Simulation summary

[r2SCAN+rVV10] VBS3 (space group R-3): theoretical energy gap = 0.55 eV
[DFT-r2SCAN] Fe3NiP2 (space group Pmc21): theoretical energy gap = 0.00 eV
[DFT-HSE06] Na2TeO3 (space group P2_1/c): theoretical energy gap = 4.54 eV
[r2SCAN+rVV10] Ta3SiBi2 (space group C2/m): theoretical energy gap = 0.00 eV
[DFT-r2SCAN] TiFe2Ir3 (space group P-3m1): theoretical energy gap = 0.00 eV
[DFT-HSE06] ordered Cd0.5Zn0.5GeP2 (space group I-4): theoretical energy gap = 1.86 eV
[DFT-HSE06] SiTe4 (space group P-4): theoretical energy gap = 1.03 eV
[DFT-HSE06] RuReO6 (space group R-3): theoretical energy gap = 0.00 eV